DFT results

WC gives GdPd2In [Fm-3m] (-1% biaxial strain in the (001) plane) a theoretical band gap of 0.00 eV.
WC predicts that Ag2Cu2TiS4 [I-42m] (remark: doubtful: the result may owe much to the strain of another method's geometry) has a theoretical band gap of 1.24 eV.
SCAN gives FeGa [#221] (on the lattice of FeAl) a theoretical band gap of 0.00 eV.
PBEsol+SOC predicts that YTi2Mn3 [#123] (on the lattice of YTi2Ru3) (remark: doubtful) has a theoretical band gap of 0.00 eV.
HISS gives Zr2AuCu [P4/mmm] a theoretical band gap of 0.00 eV.
BEEF-vdW predicts that TiRu3Al2 [#65] has a theoretical band gap of 0.00 eV.
DFT-PBEsol predicts that NbMoB2 [Pmc21] has a theoretical band gap of 0.00 eV.
DFT-PBEsol gives TlPbTeI [#160] a theoretical band gap of 0.87 eV.